Calculated properties

We ran PET-OMat-S (machine-learned potential) on tetragonal ZrTaTi2V2Ru2 [P-4m2, tetragonal] and found that its cell volume per atom is 16 Å³ per atom.

We ran CHGNet 0.3.0 (machine-learned potential) on In3AlSbP2As [Ima2] (+2% biaxial strain in the (001) plane) and found that its cell volume per atom is 27 Å³ per atom.

When tetragonal FeCo3 [I4/mmm, tetragonal] is calculated with DFT-PBEsol, the cell volume per atom is 11 Å³ per atom.

When orthorhombic LaYMn4Si4 [Cmmm, orthorhombic] is calculated with DFT (r2SCAN), the cell volume per atom is 17 Å³ per atom.

We ran HSE06+D3 on orthorhombic AsN2F5 [Immm, orthorhombic] (remark: doubtful: two programs disagree under rev-vdW-DF2) and found that its cell volume per atom is 16 Å³ per atom.

We ran SevenNet-l3i5 (machine-learned potential) on rhombohedral Zr2Mo2CrC5 [R3m, rhombohedral] (-1% uniaxial strain along [0001]) and found that its cell volume per atom is 11 Å³ per atom.

We ran DFT (r2SCAN) on monoclinic CoPdHf3Si4 [Cm, monoclinic] and found that its cell volume per atom is 16 Å³ per atom.

When trigonal BS [P-3m1, trigonal] is calculated with DFT (LDA), the cell volume per atom is 14 Å³ per atom.